Simulation summary

optB88-vdW//r2SCAN+rVV10 run on bare W(110) slab, reaction [C2H5S]* + HfCl4 → Cl* + [C2H5S]HfCl3 at a full inhibitor layer of ethanethiol (bound by EtSH → C2H5S* + ½ H2; 6.1 per nm²), 1.48 nm² cell (remark: not checked against measurements; the separated products may be too high) finished: overall energy change of reaction from isolated reactants to isolated products = 1.57 eV
r2SCAN-D4/SMD//B3LYP-D4 run on HF-assisted hydrolysis of the Si–Cl bond in SiH3-Cl in aqueous solution, 3 further explicit waters, etchant at 1 mol/L, associative path (remark: this method missed its lab check) finished: overall free-energy barrier ΔG‡ (25 °C, largest climb from the reactants or any earlier minimum) = 27.3 kJ/mol, per-bond log10 TST rate (rate in s⁻¹) for 1 M etchant at T = 25 °C = 8.0